* Ba2Ni2SnP [Cmc21]: DFT-r2SCAN maximum on-site magnetic moment 0.28 μB, saturation magnetic polarisation J_s 0.00 T, abs((N_↑ − N_↓)/(N_↑ + N_↓)) at E_F 0.00 %, lowest energy among non-FM spin configurations, referenced to FM -6 meV per magnetic atom
* Co5Si [P4/mmm]: DFT-r2SCAN maximum on-site magnetic moment 2.03 μB, saturation magnetic polarisation J_s 1.34 T, abs((N_↑ − N_↓)/(N_↑ + N_↓)) at E_F 68 %, lowest energy among non-FM spin configurations, referenced to FM 5 meV per magnetic atom